DFT results

| Crystal | Space group | Theory | Result |
|---|---|---|---|
| Hf2TiNi2 | P4/mbm | DFT-r2SCAN | Hf 5d contribution to N(E<sub>F</sub>) in states per eV per Hf atom 0.75; Ti 3d contribution to N(E<sub>F</sub>) in states per eV per Ti atom 1.69; Ni 3d contribution to N(E<sub>F</sub>) in states per eV per Ni atom 0.37 |
| ScCo2B2 | I4/mmm | DFT-r2SCAN | Sc 3d contribution to N(E<sub>F</sub>) in states per eV per Sc atom 0.38; Co 3d contribution to N(E<sub>F</sub>) in states per eV per Co atom 0.48; B 2p contribution to N(E<sub>F</sub>) in states per eV per B atom 0.16 |
| Rh<sub>3</sub>PtSn<sub>4</sub> | #6 | DFT-r2SCAN | Rh 4d contribution to N(E<sub>F</sub>) in states per eV per Rh atom 0.37; Pt 5d contribution to N(E<sub>F</sub>) in states per eV per Pt atom 0.18; Sn 5s contribution to N(E<sub>F</sub>) in states per eV per Sn atom 0.049; Sn 5p contribution to N(E<sub>F</sub>) in states per eV per Sn atom 0.33 |
| Cu<sub>3</sub>SbSe<sub>4</sub> | #31 | DFT-r2SCAN | Cu 3d contribution to N(E<sub>F</sub>) in states per eV per Cu atom 0.17; Sb 5s contribution to N(E<sub>F</sub>) in states per eV per Sb atom 0.19; Sb 5p contribution to N(E<sub>F</sub>) in states per eV per Sb atom 0.029; Se 4p contribution to N(E<sub>F</sub>) in states per eV per Se atom 0.28 |
| Sc<sub>4</sub>Co<sub>3</sub>Au | #123 | DFT-r2SCAN | Sc 3d contribution to N(E<sub>F</sub>) in states per eV per Sc atom 0.34; Co 3d contribution to N(E<sub>F</sub>) in states per eV per Co atom 0.15; Au 5d contribution to N(E<sub>F</sub>) in states per eV per Au atom 0.073 |
| Ti<sub>5</sub>Rh<sub>6</sub>Pd | #71 | DFT-r2SCAN | Ti 3d contribution to N(E<sub>F</sub>) in states per eV per Ti atom 0.81; Rh 4d contribution to N(E<sub>F</sub>) in states per eV per Rh atom 0.38; Pd 4d contribution to N(E<sub>F</sub>) in states per eV per Pd atom 0.29 |
| In13Sn3 | Amm2 | DFT-r2SCAN | In 5s contribution to N(E<sub>F</sub>) in states per eV per In atom 0.11; In 5p contribution to N(E<sub>F</sub>) in states per eV per In atom 0.31; Sn 5s contribution to N(E<sub>F</sub>) in states per eV per Sn atom 0.070; Sn 5p contribution to N(E<sub>F</sub>) in states per eV per Sn atom 0.44 |
| Zr<sub>4</sub>PtCu | #123 | DFT-r2SCAN | Zr 4d contribution to N(E<sub>F</sub>) in states per eV per Zr atom 0.64; Pt 5d contribution to N(E<sub>F</sub>) in states per eV per Pt atom 0.29; Cu 3d contribution to N(E<sub>F</sub>) in states per eV per Cu atom 0.13 |
| K<sub>2</sub>TlTe<sub>2</sub> | #72 | r²SCAN+rVV10 | Tl 6s contribution to N(E<sub>F</sub>) in states per eV per Tl atom 0.48; Tl 6p contribution to N(E<sub>F</sub>) in states per eV per Tl atom 0.019; Te 5s contribution to N(E<sub>F</sub>) in states per eV per Te atom 0.004; Te 5p contribution to N(E<sub>F</sub>) in states per eV per Te atom 0.58 |
| Zn<sub>2</sub>GaAl<sub>2</sub> | #12 | DFT-r2SCAN | Zn 3d contribution to N(E<sub>F</sub>) in states per eV per Zn atom 0.014; Ga 4s contribution to N(E<sub>F</sub>) in states per eV per Ga atom 0.11; Ga 4p contribution to N(E<sub>F</sub>) in states per eV per Ga atom 0.34; Al 3p contribution to N(E<sub>F</sub>) in states per eV per Al atom 0.29 |
| Pd<sub>3</sub>RhSe<sub>8</sub> | #166 | r²SCAN+rVV10 | Pd 4d contribution to N(E<sub>F</sub>) in states per eV per Pd atom 0.091; Rh 4d contribution to N(E<sub>F</sub>) in states per eV per Rh atom 0.48; Se 4p contribution to N(E<sub>F</sub>) in states per eV per Se atom 0.35 |
| Ta<sub>2</sub>VMo<sub>6</sub> | #12 | DFT-r2SCAN | Ta 5d contribution to N(E<sub>F</sub>) in states per eV per Ta atom 0.39; V 3d contribution to N(E<sub>F</sub>) in states per eV per V atom 0.57; Mo 4d contribution to N(E<sub>F</sub>) in states per eV per Mo atom 0.33 |